r2SCAN gives Ba2ZnCd3Ge4 [C222] a density of states within about 0.2 eV of the Fermi level of 0.189 states/eV per atom.

PET-MAD-S 1.6 (machine-learned potential) predicts that Rb2AlGaSiGe [Cm] has a formation energy of -0.17 eV per atom.

HISS predicts that tetragonal FrRb2TaO4 [I-42m] has an electron effective mass of 0.46 electron masses.

r2SCAN predicts that Nb6C2ON3 [Cm] (+1.2% biaxial strain in the (001) plane) has a longest distance from C to its first shell of neighbours of 2.217 Å and a strain normal to the (001) plane of -0.836 %.